Calculations on Fe5 Pt3 in P4/mmm with r²SCAN yield a V/N of 14 Å^3/atom.

Calculations on LiCaPd in Pnma with r²SCAN yield a mass per unit volume of 4.07 g/cm^3, an energy relative to the most stable decomposition products of 23 meV atom⁻¹, a cohesive energy Ec of 3.06 eV per atom and a DOS(EF) of 0.36 per eV per atom.

Calculations on Al1 Cu2 In1 S1 Se3 in P1 with r²SCAN yield a mass per unit volume of 5.04 g/cm^3, an energy relative to the most stable decomposition products of 25 meV atom⁻¹ and a cohesive energy Ec of 3.73 eV per atom.

Calculations on As4 Se3 Te3 in R3m with HSE yield a calculated band-gap energy of 0.6 eV. Experiment gives As2Se1.5Te1.5 (alloy, amorphous) an optical gap of 0.94 eV (optical absorption edge).

Calculations on the (112) surface plane of Co1 Cu1 Sc2 Sn2 in Pmc21 (no spin) with GGA-PBEsol yield a specific surface energy of 1.3 J/m².

Calculations on Al1 Ni6 Te2 in I4mm with r2SCAN+rVV10 yield a V/N of 14 Å^3/atom.

With HSE, we obtain for As1 Cu1 K2 in Cmcm a calculated smallest valence-to-conduction band separation at the same k-point of 1.92 eV, a calculated band gap including spin-orbit coupling of 1.76 eV, a mass per unit volume of 3.16 g/cm^3 and an energy relative to the most stable decomposition products of -25 meV atom⁻¹.

With r2SCAN+rVV10, we obtain for the (10-1) surface plane of Ge1 S4 Tl4 in Cc a specific surface energy of 0.2 J/m².

Calculations on In3 Pt2 in P-3m1 with vdW-DF-cx yield a net spin moment of 0.0 Bohr magnetons per atom.

With HSEsol, we obtain for Ca2SnSiAs4 in I-4 a calculated band-gap energy of 1.6 eV.

Calculations on Cd1 S1 Se4 Zn4 in I-4 with r²SCAN yield a V/N of 23 Å^3/atom.

With r2SCAN+U, we obtain for fresnoite (Ba2TiSi2O8) a static dielectric constant of 14. As measured, it has a static permittivity of 11 (fresnoite, tetragonal, single crystal, along c, constant stress).